formula; case; functional; remark; result
H diffusion along the Σ17 (530)[001] symmetric tilt grain boundary in bcc Mo; -; DFT (r2SCAN); this method missed its lab check; "substitutional H energy relative to the most stable H site there 1.29 eV; energy penalty for interstitial occupancy by H relative to its most stable state there 0.00 eV"
H diffusion along the coincidence interface of Mo(110) with Ti(0001); matched at 15:14 surface cells, rotated by 0.4°, Ti strained by 1.4% and -0.6%; DFT (r2SCAN); "this method missed its lab check; an idealized interface; a lower structure of the clean boundary exists"; substitutional H energy relative to the most stable H site there 2.58 eV
H diffusion in bulk fcc Cu; -; DFT (r2SCAN); this method missed its lab check; "substitutional H energy relative to the most stable H site there 0.96 eV; energy penalty for interstitial occupancy by H relative to its most stable state there 0.00 eV"
H diffusion along the Σ3 (112)[1-10] symmetric tilt grain boundary in bcc Nb; -; RPBE; the same calculation in r2SCAN missed its lab check; "substitutional H energy relative to the most stable H site there 2.07 eV; energy penalty for interstitial occupancy by H relative to its most stable state there 0.00 eV"
H diffusion along the (21-31) twin boundary in hcp Ru; -; DFT (PBEsol); the same calculation in r2SCAN missed its lab check; "substitutional H energy relative to the most stable H site there 1.43 eV; energy penalty for interstitial occupancy by H relative to its most stable state there 0.00 eV"
H diffusion along the coincidence interface of Ir(111) with two sheets of graphene; 13:16 interface supercell, layers twisted by 13.9°, graphene lattice strained -0.5% and -0.5%; rev-vdW-DF2; "the same calculation in r2SCAN missed its lab check; an idealized interface"; "substitutional H energy relative to the most stable H site there 1.37 eV; energy penalty for interstitial occupancy by H relative to its most stable state there 0.00 eV"
H diffusion along the coincidence interface of Rh(111) with bcc Ta(110); matched at 6:5 surface cells, rotated by 19.5°, Ta strained by -0.4% and -2.4%; RPBE; "the same calculation in r2SCAN missed its lab check; an idealized interface; metastable, as the host can rebuild around the defect"; substitutional H energy relative to the most stable H site there 1.00 eV
H diffusion in bulk hcp Ti; -; RPBE; the same calculation in r2SCAN missed its lab check; "substitutional H energy relative to the most stable H site there 1.81 eV; energy penalty for interstitial occupancy by H relative to its most stable state there 0.00 eV"
H diffusion along the coincidence interface of Cu(111) with Ti(0001); 4:3 surface cells in registry, relative rotation 30°, titanium strained by -0.6% and -0.6%; DFT (PBEsol); "the same calculation in r2SCAN missed its lab check; an idealized interface"; substitutional H energy relative to the most stable H site there 0.98 eV